{"compound": "a 3-atom Sb cluster on monolayer h-BN", "system": "lowest form found, unreacted with the surface", "method": "rev-vdW-DF2", "remark": "the same calculation in r2SCAN+rVV10 missed its lab check", "average adatom–adatom binding energy per atom of the cluster, isolated-adatom reference (positive = attractive) [eV]": 1.87, "E_(N−1) + E_1 − E_N (adsorbed clusters and isolated adatom) [eV]": 2.33, "mean adsorption energy per atom relative to free atoms (positive = exothermic) [eV]": 2.04}
{"compound": "a free-standing (001) film of 6 cation layers cut from polar orthorhombic (Pca21) Hf0.5Zr0.5O2", "system": "polar axis c, Hf and Zr in alternate planes, with 2 HCl taken up on each face per 26 Å² cell, faces named by its polarization as cut", "method": "LDA on r2SCAN+rVV10 geometries", "remark": "not checked against measurements", "bulk energy of the parent phase with respect to monoclinic P21/c bulk [meV per cation]": 43.9}
{"compound": "diamond cubic Si", "space_group": "Fd-3m", "system": "interstitial Hf, charge +1, spin 3/2, about Td symmetry", "method": "DD-PBE0 on HSE06 geometries", "total spin population on the Hf atoms [electrons]": 0.69, "total spin population on the Si atoms [electrons]": 2.31}
{"compound": "hexafluorobutadiene adsorbed on fluorinated α-Al2O3(0001), with 15.3 bridging F per nm²", "system": "coverage 0.73 × 10¹⁴ cm⁻², molecular state", "method": "r2SCAN+rVV10", "min. nonbonded d(F···Al), F in adsorbate, Al in surface [Å]": 3.46}
{"compound": "the reaction Mo(cyclo[CCHCHCHCHCH])(C6H6)* → Mo(C6H6)* + cyclo[CCHCHCHCHCH]* on Si-terminated Mo3Si(110)", "method": "harmonic transition-state theory on RPBE//rev-vdW-DF2", "log10(k_f/s⁻¹) at 200 °C": 9.5, "log10(k_f/s⁻¹) at 300 °C": 10.1, "log10(k_f/s⁻¹) at 400 °C": 10.5, "common logarithm of the rate constant of the back reaction in s⁻¹ per site, at 300 °C and unit coverages": 5.9}
{"compound": "aqueous cleavage of the Si-N bond of Si(NHSiH3)2F-NHSiH3 (a cluster model of silicon nitride) by HO2⁻ (keeping its O-O bond)", "system": "extra explicit waters: 3, etchant: 1 M, mechanism: associative", "method": "r2SCAN-D4/SMD//B3LYP-D4", "remark": "this method missed its lab check; in ωB97M-V/SMD it lies below a neighboring minimum, so is no barrier from that side", "Gibbs free energy of the second transition state (H transfer) relative to the separated reactants at 25 °C [kJ/mol]": 6.0}
{"compound": "buckled-dimer p(2×2) phase of the clean (100) face of germanium", "system": "reaction GeH4 → GeH3* + H*, 10 Pa gas pressure, 1.28 nm² cell", "method": "transition-state theory on r2SCAN+rVV10", "remark": "this method missed its lab check on sticking probabilities; a lower path may exist", "Arrhenius E_a of the reaction from the adsorbed state at 250 °C [eV]": 0.57, "log10(A / s⁻¹) for the reaction from the adsorbed state at 250 °C": 12.2, "log10 k_fwd (k_fwd in s⁻¹, adsorbed reactant) at 250 °C": 6.6, "log10 of the rate constant of the reverse reaction in s⁻¹ at 250 °C": -3.5, "log10 of the site-normalized forward reaction rate in s⁻¹ at 250 °C, treating the reaction as irreversible": -0.4}
{"compound": "hydroxylated wurtzite ZnO(10-10) surface with 3.0 terminal OH, 3.0 bridging OH and 3.0 adsorbed H2O per nm²", "system": "band of the bend of OH bonded to Zn (mixed with the torsion of OH2 bonded to Zn; 4 modes per cell), 1.3 nm² supercell", "method": "r2SCAN+rVV10", "remark": "such values missed their lab check in r2SCAN+rVV10", "intensity-weighted ⟨ν̃_harm⟩ [cm-1]": 717, "harmonic wavenumber ν̃ of the deuterated analogue (D instead of H) [cm-1]": 536}
{"compound": "hydroxylated monoclinic HfO2(-111) with terminal and bridging OH coverages of 2.3 and 2.3 per nm², in which 3.1 OH per nm² have been replaced by F", "system": "surface unit cell of 1.31 nm²", "method": "r2SCAN+rVV10", "remark": "from a provisional projection", "initial-state average ICOHP of the back bonds to O left unbroken, for surface Hf that gains 1 added F neighbors [eV]": -4.36, "final-state average ICOHP of the unbroken back bonds to O of surface Hf atoms having 1 added F neighbors [eV]": -4.33}
{"compound": "gaseous SiBr4", "system": "name: silicon tetrabromide", "method": "r2SCAN-D4//ωB97X-D3(BJ)", "remark": "not checked against measurements", "vertical electron affinity EA_v [eV]": 0.19, "EA_adiab [eV]": 1.37, "anion VDE [eV]": 2.93}
{"compound": "the reaction Al(N(CH3)2)3* → Al(N(CH3)2)2* + N(CH3)2* on Al-terminated RuAl(100)", "method": "rev-vdW-DF2", "length of the breaking Al-N bond in the transition state [Å]": 3.14, "magnitude of the TS imaginary frequency with the slab atoms held fixed [cm-1]": 137, "Bader charge on the adsorbate in the transition state (net) [e]": -0.53, "ZPE correction to the forward barrier [eV]": -0.05}
{"compound": "the Mo adatom on Al-terminated A15 Mo3Al(111)", "system": "ideal cut, lowest-energy termination", "method": "RPBE", "remark": "not checked against measurements; its lowest form is Mo on Al's site plus Al adatom; uses lower magnetic states in which it wasn't relaxed; this ideal face wouldn't be stable in equilibrium", "effective formation energy (stoichiometric bulk reference, 300 °C) [eV]": -0.03}
{"compound": "an O vacancy near the interface of amorphous SiO2 on monolayer MoS2", "system": "2.5 Å into the amorphous SiO2 from interface 1, total charge 0, reaction: Si-Si + HF → Si-F + H-Si", "method": "RPBE", "remark": "one path at one site in one model; not checked against measurements", "forward energy barrier [eV]": 1.00, "E_TS − E_FS [eV]": 3.38, "reaction energy (negative = exothermic) [eV]": -2.38}
{"compound": "GaAl7N8", "space_group": "Cm", "system": "Mo on Ga's site, an ordered alloy", "method": "HSE06 hybrid DFT", "most positive thermodynamically stable charge state [e]": 3}
{"compound": "HCl adsorbed on GaN(0001) with NH2 on 3/4 of the top Ga atoms and NH3 on the remaining 1/4", "system": "coverage 0.95 × 10¹⁴ cm⁻², molecular state", "method": "r2SCAN+rVV10", "remark": "the slab has an unscreened polarization field; at best metastable, as a reacted form is lower in r2SCAN+rVV10", "net Bader charge of the adsorbate [e]": -0.01, "adsorption-induced vacuum level shift [eV]": -0.34}
{"compound": "Re-Al compound Re2Al", "space_group": "I4/mmm, #139", "system": "V_Al", "method": "PBEsol + transition-state theory with r2SCAN vibrations", "remark": "the same calculation in r2SCAN missed its lab check on diffusion in compounds", "log₁₀(D_d / cm² s⁻¹) of the defect itself at 300 °C, perpendicular to the c axis": -29.1}